{"compound": "In2O3", "space_group": "Pna2_1", "method": "r2SCAN+rVV10", "net spin moment [μ_B/atom]": 0.00}